Ru2Ba3NaO9 (space group No. 164), neutral C interstitial, pure-element reservoirs, 30-atom supercell / HSE06 (remark: doubtful: it includes the strain energy of another functional's geometry) / formation energy E_f: -0.36 eV
IrLi2Cl6 (space group No. 148), isolated sheet, layer count 1 / r2SCAN / net magnetic moment μ: 0.11 Bohr magnetons per atom
hexagonal LiO, Cu dopant on a Li site (site 2 of 2), substituted fraction x = 1/16 / r2SCAN / maximum local spin moment: 0.198 μB
La5BaS8 (space group No. 82), neutral Ba-on-La antisite defect (site 1 of 2), cell size N_atoms = 28 / r2SCAN / density of states within about 0.4 eV of the Fermi energy: 0.558 states/eV per atom